Benchmark for Na3Li(SO4)2·6H2O (R3c)

Lattice constant c. Measurements give 30.19 Å. Calculations give 29.93 Å with HSEsol, 30.34 Å with PBE0, 30.24 Å with revPBE+D3, 30.34 Å with HSE, 29.9 Å with r²SCAN0, 31.54 Å with RPBE, 29.25 Å with LDA, 30.06 Å with vdW-DF3-opt2, 30.18 Å with optB86b-vdW, 30 Å with r²SCAN, 30.7 Å with GGA-PBE, 30.44 Å with vdW-DF-cx, 29.89 Å with r²SCAN+D4 and 30.14 Å with GGA-PBEsol.

Lattice constant a. Experiment gives 8.44 Å. Calculations give 8.4 Å with rVV10, 8.627 Å with BLYP, 8.318 Å with LAK, 8.455 Å with vdW-DF-cx, 8.459 Å with HSE, 8.362 Å with r²SCAN, 8.419 Å with rev-vdW-DF2, 8.455 Å with PBE0, 8.187 Å with LDA, 8.544 Å with GGA-PBE, 8.772 Å with RPBE, 8.439 Å with revPBE+D3, 8.393 Å with GGA-PBEsol and 8.333 Å with r²SCAN+D4.